DFT results

crystal & case & theory & remark & relative formation energy ΔE_f (stoichiometric interface as zero, O2 reservoir at 0 K, uncorrected) [eV per O removed] \\
\hline
short-circuited Rh(111)/Hf0.5Zr0.5O2(111)/Rh(111) capacitor with the film in the ferroelectric Pca2_1 phase & 6 cation planes thick, ordered alloy, fcc Rh strained to fit the film, abrupt single-domain model, polarization counted from cubic fluorite, with 1/2 O removed for each outermost cation at its top interface, polarized away from the top interface & RPBE on r²SCAN+rVV10 geometries & not checked against measurements; includes any change in the interface's reconstruction & 2.81 \\